the study of adsorption in HSE06+D4 (starting from r²SCAN's structures) gives the (10-1) surface of Nb2S3 in P21/m a H adsorption energy (HSE06+D4) of 0.52 eV.
r2SCAN meta-GGA gives Fe13Zn3 in Pm-3m an average surface energy of the equilibrium crystal shape of 2.179 J/m^2, a flatness of the Wulff construction of 1, an elongation of the equilibrium crystal habit of 1, a sphericity Ψ of the equilibrium particle shape of 0.96 and a formation energy ΔEf for a 5 nm crystallite of 0.225 eV atom⁻¹.
r2SCAN meta-GGA predicts that Be₃₅NbO₃₆ in P1, no. 1 has a crystallographic density Dx of 3.20 g/cm3, an E_compound − E_competing phases of 104 meV atom⁻¹ and an atomisation energy per atom of 6.21 eV atom⁻¹.
HSE06 hybrid DFT gives CdO₆V₂ in C2/m, no. 12 an enthalpy of formation of -2.2 eV atom⁻¹.
r2SCAN meta-GGA gives the (001) surface plane of Bi₆GaO₃₆Y₁₇ in P1, no. 1 a γ_surf of 0.9 J/m^2.
r2SCAN meta-GGA predicts that the (100) surface of Sr2NiTaO6 in I4/m has a γ_surf of 1.3 J/m^2.
r2SCAN meta-GGA gives the (103) surface of MnFe3Al4 in P4/mmm a work function of 4.5 eV.
r²SCAN+rVV10 predicts that the (110) surface of Cd4Te2SeS in I-4 has a γ_surf of 0.4 J/m^2.
r2SCAN meta-GGA predicts that the (022̄1) surface plane of Cd₆InLi₁₂ in R3̄, no. 148 has a γ_surf of 0.7 J/m^2.
r2SCAN meta-GGA predicts that GaNaO₂ in Pbca, no. 61 has a shear elastic modulus of 35 GPa and an elastic modulus (E) of 92 GPa.
r2SCAN meta-GGA predicts that the (130) surface plane of CuHf₄N₂ in Cmcm, no. 63 has a γ_surf of 1.9 J/m^2.
the study of a defect (r²SCAN, against HSE06's band edges) gives a chromium atom occupying a thorium lattice site in Se₅Th₂ in Pbcn, no. 60 a defect formation enthalpy at mid-gap EF under the growth conditions most favourable to the defect of 1.44 eV.